Calculated properties

Ag₂TlInS₄ in I4̄, no. 82 by LDA → heat of formation -0.36 eV per atom
ordered NbMnNiAl₀.₂₅Ga₀.₇₅ in P4̄3m, no. 215 by HSE12 (remark: doubtful: it includes the strain energy of another functional's geometry) → ΔE_mix vs. F4̄3m NbMnNiAl and F4̄3m NbMnNiGa -0.278 meV/atom
orthorhombic copper germanide, (100) face, thickness t = 10.4 Å by r²SCAN+D3(BJ) → work function 4.80 eV; vs experiment: Cu3Ge (ε1 (orthorhombic), Pmmn): work function 4.47 eV (film, epitaxial on c-plane sapphire, twinned, average over surface, KPFM)
Y₃InN₂ in P6₃/mmc, no. 194, Y-site Bi (BiY) (3-fold site), 1-in-18 replacement by r²SCAN → lattice constant a 3.509 Å, lattice constant c 21.64 Å, average distance from the impurity site to the 3 nearest atoms 3.012 Å, relative change in volume per atom 1.504 %
Co₂GaGe in Fm3̄m, no. 225 by GGA-PBEsol → calculated band-gap energy 0.00 eV
β-CuCNS in P6₃mc, no. 186, Cu-site Ta (TaCu), 1-in-8 replacement by r²SCAN (remark: doubtful: differences from other cells or methods may come from unequal k-meshes, smearings or other settings) → largest local spin magnetic moment μ_spin 0.521 μB
Si₃Ge₂Sn in Pm, no. 6, neutral Ge-site vacancy (VGe) (next to 1 Si and 3 Sn), 24-atom simulation cell, with respect to the elemental phases by r²SCAN → defect formation enthalpy ΔHf 1.56 eV
Mg2Cd2Se3Te in C2 by GGA-PBEsol → calculated largest eigenvalue gap in the neighborhood of the Fermi level 1.361 eV, calculated E_LUMO − E_HOMO 1.361 eV
TaW4Ge2Si8 in I4/mmm, Al substituting for Si (site 2 of 4), 12.5% Al by optB88-vdW → DOS within ~0.4 eV of EF 0.245 states/eV per atom
Ti₆C₃S₂ in C2/m, no. 12 by r²SCAN → average nearest-neighbor distance around S (CN = 6) 2.468 Å
Na₂SrPbCl₆ in R3, no. 146, neutral H in an interstitial position (Hᵢ), 40-atom host supercell by GGA-PBEsol → net μ_spin per cell 1 μB, largest local spin magnetic moment μ_spin 0.307 μB
PdAuSn₆Sb₂ in C2, no. 5, (100) face, thickness t = 11.6 Å by GGA-PBEsol (remark: doubtful: the cells may differ in a second way, such as a distortion that only some of them made, so their differences needn't come from the stated change) → γ_surf 0.44 J/m2
CaPdO₃ in P6₃22, no. 182, neutral Pd-site vacancy (VPd), 30-atom simulation cell, with respect to the elemental phases by HSE (remark: doubtful: it includes the strain energy of another functional's geometry) → defect formation enthalpy ΔHf 6.35 eV
ordered LaAu₂ZnAl₀.₅Ga₀.₅ in C222, no. 21 by MACE-MPA-0 (machine-learned potential) → average volume per atom 21.4 A^3/atom
CaTaAs₂ in R3̄m, no. 166, Ca-site La (LaCa), 1-in-7 replacement by r²SCAN (remark: doubtful) → lattice constant c 20.35 Å
AuInBi in P3m1, no. 156, neutral Bi on the In site (BiIn) (site 3 of 3), 36-atom simulation cell, with respect to the elemental phases by r²SCAN → defect formation enthalpy ΔHf 0.63 eV
CaMgCu₂P₂ in P3̄m1, no. 164, (112̄0) face, thickness t = 5.9 Å by r²SCAN → electron affinity (EA) 3.73 eV
ordered InAlTe₂.₅S₀.₅ in Cm, no. 8 by MACE-MPA-0+D3(BJ) (machine-learned potential) → arithmetic mean of the Voigt and Reuss shear moduli 11.68 GPa, aggregate Young's modulus Y (VRH) 30.89 GPa, highest Γ-point phonon frequency of the simulation cell 331.1 cm^-1, ΔE_mix vs. Cmc21 InAlS₃ and Cmc21 InAlTe₃ 29.72 meV/atom, Poisson's ratio (Hill) 0.323
Y₅Sn₃ in I4/mcm, no. 140, (101) face, thickness t = 13.5 Å by HSE → calculated band-gap energy 0.00 eV
aluminum sulfide in I4₁md, no. 109, neutral Al on the S site (AlS) (2-fold site), 40-atom host supercell by LDA → net μ_spin per cell 1 μB, largest local spin magnetic moment μ_spin 0.205 μB
Na₃PoF in Pm3̄m, no. 221, neutral F-site vacancy (VF), 40-atom host supercell by r²SCAN+D4 (remark: doubtful: the moment doesn't fit the electron count, so bands are partly filled on this k-mesh) → net μ_spin per cell 0.750 μB, largest local spin magnetic moment μ_spin 0.011 μB
ordered W₀.₅Mo₀.₅Se₀.₅Te₁.₅ in Pmm2, no. 25, Te-site Br (BrTe) (site 1 of 3), 1-in-12 replacement by rev-vdW-DF2 → ΔE_sub 0.30 eV
VPd3 in P63/mmc, In substituting for Pd, 1 in 18 by r²SCAN → lattice constant a 5.521 Å, lattice constant c 4.500 Å, average distance from the impurity site to the 12 nearest atoms 2.801 Å, relative change in volume per atom 2.443 %
Mo4Cr5 in I4/mmm by GGA-PBEsol (remark: without LO-TO splitting) → ω_max(Γ) 335 cm^-1
WPt₂ in Cmcm, no. 63, (001) face, thickness t = 6.8 Å by r²SCAN → γ_surf 2.08 J/m2
ordered Ge₀.₃₇₅Si₀.₆₂₅ in I4̄2m, no. 121 by LDA → calculated largest eigenvalue gap in the neighborhood of the Fermi level 0.393 eV, calculated E_LUMO − E_HOMO 0.393 eV
Yb₃Pt₄ in R3̄, no. 148 by AM05 → DOS within ~0.4 eV of EF 0.465 states/eV per atom
CaTiIr₂Ge in I4̄m2, no. 119, neutral Ir-site vacancy (VIr), 25-atom host supercell by GGA-PBEsol → DOS within ~0.4 eV of EF 0.722 states/eV per atom
MgMoIr2 in P4/mmm by r²SCAN → DOS within ~0.4 eV of EF 0.538 states/eV per atom
Sc7Ga3N2 in Cmmm, neutral Ga-on-N antisite, 24-atom cell by r²SCAN → average displacement of first-nearest-neighbor atoms away from the defect site 0.035 Å, max. displacement of host atoms 0.641 Å
Ga₂BP₃ in P3m1, no. 156, neutral B-site vacancy (VB) (site 2 of 2), 48-atom simulation cell, with respect to the elemental phases by LDA (remark: doubtful: it includes the strain energy of another functional's geometry) → defect formation enthalpy ΔHf 1.51 eV
ordered In₀.₁₂₅Ga₀.₂₅Al₀.₆₂₅N in Pmm2, no. 25 by r²SCAN → calculated largest eigenvalue gap in the neighborhood of the Fermi level 2.536 eV, calculated E_LUMO − E_HOMO 2.536 eV